Calculated properties

| formula | space group | system | theory | remark | specific surface energy [J m-2] |
|---|---|---|---|---|---|
| (11-20)-oriented BaAuSn surface | P6_3/mmc | 7.0 Å film | r2SCAN | - | 0.7 |
| (0 0 1)-oriented MnSi2 surface | I4/mmm | 3.7 Å film | BLYP+SOC | doubtful: it includes the strain energy of another functional's geometry | 1.0 |
| (1 1 0)-oriented MgYCu2 surface | Fm-3m | 4.6 Å film | r2SCAN+D3(BJ)+SOC | - | 1.4 |
| Y4AsTe3 | I4/mmm | (100) surface, 15.0 Å film | rev-vdW-DF2 | doubtful: it includes the strain energy of another functional's geometry | 0.6 |
| La2CuSi | R3m | (11-20) surface, 6.3 Å film | HSE06 | doubtful: it includes the strain energy of another functional's geometry | 0.9 |
| (11-20)-oriented Hf2CSe surface | P6_3/mmc | 5.1 Å film | HSEsol | doubtful: it includes the strain energy of another functional's geometry | 2.4 |
| (0 1 0)-oriented InAl2NAs2 surface | Cm | 5.6 Å film | HSE06 | doubtful: it includes the strain energy of another functional's geometry | 0.7 |
| (0 1 0)-oriented Pt6Ge3Si surface | Amm2 | 7.0 Å film | HSE06 | doubtful: it includes the strain energy of another functional's geometry | 1.2 |
| TaNi2Al3 | P4/mmm | (110) surface, 8.1 Å film | LDA | doubtful: it includes the strain energy of another functional's geometry | 2.1 |
| (1 1 0)-oriented TaCu2Zn3 surface | P4/mmm | 8.0 Å film | HSE06 | doubtful: it includes the strain energy of another functional's geometry | 1.6 |
| (1 1 0)-oriented BaSiF6 surface | Fm-3m | 15.1 Å film | HSE06 | - | 0.5 |
| (1 0 0)-oriented Ce2Pd2Pb surface | P4/mbm | 11.7 Å film | HSE06 | doubtful: it includes the strain energy of another functional's geometry | 1.2 |
| MgRh2 | P63/mmc | (10-10) surface, 8.8 Å film | PBEsol | - | 1.8 |
| (11-20)-oriented YCo2Zn surface | R3m | 6.0 Å film | r2SCAN | doubtful: it includes the strain energy of another functional's geometry | 1.7 |
| IrNiGe2 | Pmc21 | (010) surface, 11.9 Å film | HSE06 | doubtful: it includes the strain energy of another functional's geometry | 2.5 |
| (1 0 1)-oriented Ti4PtZn surface | P4/mmm | 8.9 Å film | LDA | doubtful: it includes the strain energy of another functional's geometry | 2.3 |
| Pd8Au2Te | C2/m | (110) surface, 3.9 Å film | HSE06 | doubtful: it includes the strain energy of another functional's geometry | 1.3 |
| (0 1 0)-oriented TiW3 surface | Immm | 6.6 Å film | r2SCAN | - | 3.2 |
| (1 0 0)-oriented Ca4LaSe5 surface | I4/mmm | 8.3 Å film | HISS | doubtful: it includes the strain energy of another functional's geometry | 0.9 |
| Mg3YZn3 | P63/m | (0001) surface, 6.8 Å film | HSE06 | doubtful: it includes the strain energy of another functional's geometry | 1.0 |
| CaMgZn2Al | I-4m2 | (100) surface, 10.5 Å film | r2SCAN | - | 1.0 |
| (1 0 0)-oriented HfTiNiSi2 surface | I-4m2 | 5.7 Å film | r2SCAN | - | 1.8 |
| (0 1 0)-oriented La4Bi2AsN2 surface | C2/m | 4.2 Å film | HSE06 | doubtful: it includes the strain energy of another functional's geometry | 0.7 |
| (1 0 0)-oriented Mn4CuO8 surface | C2/m | 7.6 Å film | PBEsol | - | 1.2 |